Calculated properties

## rearranged form of bare C54-TiSi2(001), after adsorbing 5.1 N per nm², reaction 1/2 N2(g) → N(surface), 1.57 nm² cell
rev-vdW-DF2//r2SCAN+rVV10 results
remark: not checked against measurements; a rebuilt layer, which a real surface needn't reach
mean ΔE_rxn from zero up to this coverage: -1.54 eV
mean reaction energy between 3.8 nm⁻² and this coverage: -1.52 eV

## the reaction Hf(NH)Br3* → Hf(HBr)NBr2* on Hf/N-terminated HfN(100)
harmonic transition-state theory on rev-vdW-DF2 results
remark: this method missed its lab check on barriers
log10 kf(200 °C) in s⁻¹: -20.0
log10 kf(300 °C) in s⁻¹: -14.1
log10 kf(400 °C) in s⁻¹: -9.9
log10 kr (s⁻¹) for the reverse reaction at 300 °C: 11.6

## GaAlAs2 in the P-4m2 structure with 6.25% substitution of Ga by C (6.8×10²⁰ cm⁻³), ordered alloy, periodic array of neutral dopants, at the undoped r2SCAN lattice, no spin-orbit coupling
r²SCAN results
remark: not checked against measurements
theoretical mean energy of the majority-spin in-gap impurity band above the valence band maximum: 1.04 eV
theoretical lower edge of the spin-up (majority) impurity band in the bandgap relative to EV: 0.51 eV
theoretical energy from the top of the valence band to the top of the majority-spin impurity band within the bandgap: 1.19 eV
occupation of the spin-up (majority) impurity band in the bandgap: 73 %
dopant (C) contribution to the spin-majority defect band in the gap: 20 %
degree of localisation of the majority-spin in-gap impurity band on the atoms neighbouring C: 35 %

## trigonal tungsten semicarbide (W2C) [P-31m], V_C–O complex, the lowest of the inequivalent C sites, O next to 4 W and 2 C
RPBE on rescaled r2SCAN geometries results
remark: not checked against measurements; includes the vacancy's move to another kind of site
interstitial O–vacancy binding energy without zero-point correction (positive = attractive): 0.74 eV
Eb(O–vacancy) for interstitial O (positive = bound, incl. r²SCAN ZPE): 0.72 eV

## O-vacancy defect in a-In-Ga-Sn-O of metal composition In:Ga:Sn = 4:1:1 (atomic), Fermi level at the conduction band minimum, against ½O2
HSE06 results
remark: a learned potential made the glass; not checked against measurements; some of its traps are shallow in r2SCAN, and may ionise in a larger cell
standard deviation of the formation energy over sites, charge state 0: 0.47 eV

## zinc-blende cadmium telluride [F-43m], Sc on the Cd site, charge +1, atom: Cd with 4 Te at 2.82 to 2.90 Å, 4.7 Å from the defect
r2SCAN ΔSCF results
remark: such values missed their lab check, which had only other elements
EB(Cd 3d) − EB(Cd 3d, perfect crystal): 0.30 eV
initial-state contribution to the Cd 3d core-level shift relative to the perfect crystal: 0.30 eV
final-state relaxation contribution to the Cd 3d BE shift from the perfect-lattice value: 0.00 eV

## HZO (HfZrO4) [Pc], vacancy-La pair (V_O–La_Zr), on the O site with 1 Hf + 2 Zr neighbours at a mean 2.11 Å, net spin 1 μB at charge +2 and 0 μB at charge +1
DD-r2SCAN results
remark: such barriers missed their lab check, and real ones can be far lower
classical barrier to electron trapping by the defect in charge state +2, from configuration-coordinate curves: 2.40 eV

## second intermediate (INT2) in Si-N bond cleavage by H2F3⁻(aq) in silicon nitride represented by the cluster Si(NH2)F2-NHSiH3, 3 further explicit waters, etchant at 1 mol/L, associative path; at this point: adduct
B3LYP-D4/C-PCM results
internuclear distance of the scissile Si–N bond to the leaving group: 1.708 angstrom

## (01-12) surface of GaF3 with one extra GaF3 unit, ligand transfer F* + HCl → Cl* + HF, which hands Cl to the added Ga atom (originally bonded to 6 F), 2.01 nm² cell
HSE06-D3(BJ)//r2SCAN+rVV10 results
remark: r2SCAN+rVV10 missed its lab check on barriers; a barrierless path may exist; a surface atom is also pulled from its site; the saddle may be that of another motion
intrinsic activation energy (relative to the adsorbed reactant): 0.46 eV
apparent activation barrier relative to the separated reactants: 0.18 eV
reverse barrier height referenced to the adsorbed products: 1.61 eV

## amorphous-Al2O3/bixbyite-In2O3(001) stack, O atom (bonded to 1 H at 0.99 Å and 2 In at 2.26 to 2.30 Å; bonded to the added H; 4.5 Å into the bixbyite In2O3 from the interface) at Mg on In's site with added H (charge 0; 3.8 Å into the bixbyite In2O3 from the interface) in a stack
HSE06 ΔSCF results
remark: atoms' shifts narrowly missed their lab check; one small model of the interface
core-level O 1s binding-energy shift (relative to the mean line inside the bixbyite In2O3 without the defect): 1.51 eV

## formation of SiH2Br* and Br* from adsorbed SiH2Br2 on (010)-oriented ScSi with Sc/Si surface termination (Miller indices for c < a < b)
harmonic transition-state theory on optB88-vdW//rev-vdW-DF2 results
remark: the same calculation in rev-vdW-DF2 missed its lab check on barriers; an adsorbate has partly split; it probably has a faster way to split; no saddle was found on the path
log10 kf(200 °C) in s⁻¹: 13.0
log10 kf(300 °C) in s⁻¹: 13.1
log10 kf(400 °C) in s⁻¹: 13.1

## tetragonal strontium titanium oxide, Ir on the Ti site, net spin 2 μB at charge +1 and 1 μB at charge 0
r2SCAN + one-dimensional multiphonon theory with HSE06 coupling results
remark: the carrier changes its orbital on the way; depends on the cell's size; may include a distortion of the host itself; from an extrapolated curve; depends on where the coupling is taken; such values missed their lab check badly, and real capture can be far faster
σp(T = 300 K) for direct multiphonon capture of a hole at a defect of charge 0: 5e-17 cm²

## gaseous RuH(iPr-amd)(CO)2, name: dicarbonyl(N,N'-diisopropylacetamidinato)hydridoruthenium
G0W0@ωB97X-D3(BJ)//ωB97X-D3(BJ) results
remark: not checked against measurements
vertical ionization energy from occupied level 31 (counted from the HOMO, degenerate levels as one): 34.1 eV

## bixbyite indium sesquioxide, Os on the In site, charge +2, spin 3/2, on the In site with 6 O at a mean 2.18 Å, about S6 symmetry, nucleus: O with 1 Os at 1.97 Å and 3 In at 2.24 to 2.33 Å, 1.97 Å from the atom with the most spin, mean of 6 alike
HSE06 results
¹⁷O A-tensor eigenvalue of smallest magnitude: 3.96 MHz
oxygen-17 hyperfine interaction tensor eigenvalue with the middle absolute value: -4.42 MHz
¹⁷O HFC principal value Aii (greatest in magnitude): -6.59 MHz
A_iso^core(¹⁷O): 3.50 MHz

## amorphous multicomponent oxide with In, Ga and Zn cations in a mole ratio of 2:1:2, O atom (bonded to 3 In and 1 Ga at 2.10 to 2.37 Å), defect-free, quenched sample 7
LAK on r2SCAN geometries results
remark: such values missed their lab check; a learned potential made the glass
¹⁷O quadrupole coupling C_Q (eQV_zz/h): -1.73 MHz

## pristine cobalt (0001) substrate, surface Co atom (bonded to 9 Co, and to Cl of the adsorbate; 0.1 Å above the adsorbate-free surface's top heavy atom; one of 6 alike) beside reacted AlMeCl2 (split into CH3Al (on Co) and 2 × Cl (on Co)), coverage 1.19 per nm²
r2SCAN+rVV10 results
remark: other products may be lower
length of the shortest cobalt–cobalt bond: 2.41 angstrom
maximum Co–Co bond length: 2.56 angstrom
d(Co–Cl_ads): 2.34 angstrom

## amorphous multicomponent oxide with In, Ga and Zn cations in a mole ratio of 2:3:1, O atom (bonded to 2 In and 2 Zn; 3.19 Å from the defect) at an O vacancy holding one H (charge +1; as H on metal; the missing O was bonded to 1 In, 2 Ga and 1 Zn; nearest metals Ga at 1.8 Å, Zn at 2.2 Å, In at 2.4 Å, Ga at 3.1 Å and Zn at 3.5 Å)
r²SCAN results
remark: not checked against measurements; a learned potential made the glass; includes a lasting rearrangement of the glass; without the cell's charged background, about 0.2 eV higher per unit of positive charge; with the core hole its sign may differ
O 1s binding energy shift without final-state effects, relative to the O average in the defect-free film: -0.24 eV
initial-state oxygen 1s core-electron binding energy minus that of the same atom without the defect: 0.04 eV

## cubic IrAl [Pm-3m], Ti on the Ir site
PBEsol on r2SCAN geometries results
remark: not checked against measurements
solution energy of Ti relative to bulk Ti and bulk Ir: 1.45 eV

## hexagonal pentatitanium trisilicide (Ti5Si3) [P63/mcm], Mn5Si3-type structure, in tension along [2-1-10], other stresses relaxed
r²SCAN results
remark: run without spin, though a magnetic state lies lower at the highest stress
E_strain at tensile strain ε = 15%: 206.9 meV/atom
E_strain at tensile strain ε = 17.5%: 267.9 meV/atom
E_strain at tensile strain ε = 20%: 332.0 meV/atom
E_strain at tensile strain ε = 22.5%: 396.2 meV/atom

## bare monoclinic HfO2(-111), surface O atom (bonded to 2 Hf, and to C of the adsorbate; level with the adsorbate-free surface's top heavy atom) beside intact adsorbed dicobalt hexacarbonyl tert-butylacetylene, coverage 0.76 per nm²
PBEsol ΔSCF on r2SCAN+rVV10 geometries results
remark: its lab check passed, but had no case like this; at best metastable, as a reacted form is lower
O 1s BE (vs. E_vac of the adsorbate-free surface, one-point calibration to experiment): 536.80 eV
XPS chemical shift of O 1s from the substrate component: 1.14 eV

## tetragonal hafnium orthosilicate (HfSiO4) [I41/amd], Au on the Si site
r²SCAN results
remark: the spin is unsure
local magnetic moment on the Au atom in charge state -2, within its PAW sphere: 0.45 Bohr magnetons

## Au [Fm-3m], (110) surface, 16.0 Å slab, with a stepped cut in a cell of 2.92 × 8.25 Å, for the Au atom 2.42 Å below the outermost atom
r²SCAN results
QTAIM atomic charge: -0.02 e
shortest Au-Au interatomic distance: 2.81 angstrom

## amorphous In-Ga-O with In:Ga = 3:1, O atom (bonded to 4 In; 2.47 Å from the defect) at an O vacancy holding one H (charge -1; as H on metal; the missing O was bonded to 3 In and 1 Ga; nearest metals In at 1.9 Å, In at 2.0 Å, Ga at 2.1 Å, In at 2.7 Å and Ga at 3.7 Å)
LAK on r2SCAN geometries results
remark: such values missed their lab check; a learned potential made the glass; it may ionize in a larger cell; metals trap two of the electrons, and in HSE06 such forms are almost never as stable as charge +1
¹⁷O quadrupole coupling C_Q (eQV_zz/h): -1.50 MHz

## Si on Mo's site beside a vacancy of S in free-standing monolayer 2H-MoS2
r2SCAN+rVV10 results
remark: such values missed their lab check
E(−1/−2) - E_VBM: 2.35 eV
E_CBM - E(−1/−2): -0.58 eV
absolute (-1/-2) transition level (vacuum level = 0): -3.81 eV